Computed values

Within optB88-vdW//r2SCAN+rVV10, the reaction O-[C6H15Si]* + Hf(NMe2)4 → O-Hf(NMe2)3* + [C6H15Si]NMe2 (Hf(NMe2)4 = tetrakis(dimethylamido)hafnium) at a full inhibitor layer of butyl(dimethylamino)dimethylsilane (bound by SiMe2(nBu)(NMe2) + H* → SiC6H15* + C2H7N; 2.5 per nm²), less one molecule per cell, on a-HfO2 with a surface OH coverage of 6.7 per nm² (1.19 nm² supercell) (remark: not checked against measurements; one patch of a glass that a learned potential made; other bonds change too) is found to have a final-state energy with products adsorbed, relative to reactants at infinite separation of -0.17 eV and a reaction energy from the separated reactants to the separated products of -1.02 eV. Bis(hexafluoroacetylacetonato)copper adsorbed on a full inhibitor layer of (dimethylamino)trimethylsilane (bound by SiMe3(NMe2) + H* → SiC3H9* + C2H7N; 2.8 per nm²), less one molecule per cell, on a-SiO2 with a surface OH coverage of 4.1 per nm² (1.45 nm² supercell) was studied in r2SCAN+rVV10 (remark: one patch of a glass that a learned potential made; the slab has a lower form), where its shortest distance from the molecule's Cu to an inhibitor's H equals 2.55 Å, its Δz of the precursor's Cu from the undisturbed layer's top heavy atom, positive above it equals 1.8 Å and its q_Bader of the adsorbed molecule equals -0.06 e. Within transition-state theory on rev-vdW-DF2//r2SCAN+rVV10, tricarbonyl(trimethylenemethane)ruthenium adsorbed on a full inhibitor layer of dichlorodimethylsilane (bound by SiMe2Cl2 → SiC2H6Cl* + Cl*; 1.7 per nm²), less one molecule per cell, on clean TiN(100) (1.78 nm² supercell) (remark: not checked against measurements; its electronic state is in doubt; with estimated vibrations) is found to have a molecular desorption activation energy from the local Arrhenius slope at 250 °C of 0.92 eV, a log10 of the rate coefficient for molecular desorption in s⁻¹ at 150 °C of 8.4, a log10 of the rate coefficient for molecular desorption in s⁻¹ at 250 °C of 10.5 and a log10 of the rate coefficient for molecular desorption in s⁻¹ at 350 °C of 11.9. Within rev-vdW-DF2//r2SCAN+rVV10, the reaction MoO2(acac)2 → C10H13MoO6* + H* (by C-H scission; MoO2(acac)2 = bis(acetylacetonato)dioxomolybdenum) at a full inhibitor layer of aniline (bound by aniline → C6H6N* + ½ H2; 2.7 per nm²) on bare tungsten(110) (1.48 nm² supercell) (remark: not checked against measurements) is found to have an apparent activation energy relative to the separated reactants of -0.29 eV, an activation barrier from the adsorbed state of 1.99 eV and a change in transition-state energy on inhibition, inhibited minus uninhibited, most favourable site on each surface of 5.13 eV. Within transition-state theory on optB88-vdW//r2SCAN+rVV10, dicarbonyl(cyclopentadienyl)cobalt adsorbed on a full inhibitor layer of aniline (bound by aniline → C6H6N* + ½ H2; 5.4 per nm²), less one molecule per cell, on bare copper(111) (1.48 nm² supercell) (remark: not checked against measurements; with estimated vibrations) is found to have a log10 of the rate coefficient for molecular desorption in s⁻¹ at 150 °C of 11.5 and a log10 of the rate coefficient for molecular desorption in s⁻¹ at 250 °C of 12.6. The reaction CoCp2 → C10H9Co* + H* (by C-H scission; CoCp2 = bis(cyclopentadienyl)cobalt) at a full inhibitor layer of (dimethylamino)trimethylsilane (bound by SiMe3(NMe2) → SiC5H14N* + ½ H2; 1.9 per nm²) on bare Ru(0001) (1.57 nm² cell) was studied in optB88-vdW//r2SCAN+rVV10 (remark: not checked against measurements; an unconfirmed saddle; the inhibitors move aside, over an unknown barrier), where its apparent activation energy relative to the separated reactants equals -0.13 eV, its activation barrier from the adsorbed state equals 0.61 eV and its change in transition-state energy on inhibition, inhibited minus uninhibited, most favourable site on each surface equals 1.15 eV.